crystal, symmetry, functional, remark, result
ordered Ba0.5Sr0.5ZrO3, P-6m2, r²SCAN+rVV10, -, hole effective mass (harmonic mean over directions) 1.882 m_0
BeAg2I2Br2, Fmm2, r²SCAN, doubtful, hole effective mass (harmonic mean over directions) 1.078 m_0
Pb2Cl5F, I4mm, PBEsol, -, hole effective mass (harmonic mean over directions) 1.287 m_0; maximum zone-centre vibrational frequency of the computational cell 348.4 cm^-1
Pb2LaTaO6, R-3, r²SCAN+rVV10, doubtful, hole effective mass (harmonic mean over directions) 0.827 m_0
Ca6Si2SO, C2/m, LDA, -, hole effective mass (harmonic mean over directions) 0.169 m_0; isotropic shear modulus μ (Hill approximation) 25.04 GPa; isotropic Young's modulus in the Voigt–Reuss–Hill (VRH) scheme 65.55 GPa; maximum zone-centre vibrational frequency of the computational cell 375.0 cm^-1; isotropic Poisson ratio (VRH) 0.309; longitudinal acoustic velocity (polycrystalline average) 6.006 km s⁻¹
Na4CdN2, R-3m, r²SCAN, doubtful, hole effective mass (harmonic mean over directions) 2.477 m_0
Li3Ta2BiO9, P-3m1, r²SCAN, -, hole effective mass (harmonic mean over directions) 1.674 m_0
Hg4At3Br5, Cm, r²SCAN+D3(BJ), doubtful: two programs disagree under rVV10, hole effective mass (harmonic mean over directions) 0.754 m_0
ordered Ba2ZnSb1.5P0.5, Cm, PBEsol, -, hole effective mass (harmonic mean over directions) 0.387 m_0; isotropic shear modulus μ (Hill approximation) 18.17 GPa; isotropic Young's modulus in the Voigt–Reuss–Hill (VRH) scheme 46.84 GPa; isotropic Poisson ratio (VRH) 0.289; longitudinal acoustic velocity (polycrystalline average) 3.353 km s⁻¹
half-Heusler ZrIrSb, -, r²SCAN+D3(BJ)+SOC, -, hole effective mass (harmonic mean over directions) 0.319 m_0
Zn6Se2TeS3, P1, PBEsol, -, hole effective mass (harmonic mean over directions) 0.295 m_0; isotropic shear modulus μ (Hill approximation) 30.46 GPa; isotropic Young's modulus in the Voigt–Reuss–Hill (VRH) scheme 79.47 GPa; maximum zone-centre vibrational frequency of the computational cell 316.1 cm^-1; Zn3SeTe2–Zn3SeS2 mixing energy (Cc endmembers as reference) 18.71 meV per atom; isotropic Poisson ratio (VRH) 0.305
CdAl4Sb4Te, R3m, LDA, -, hole effective mass (harmonic mean over directions) 0.195 m_0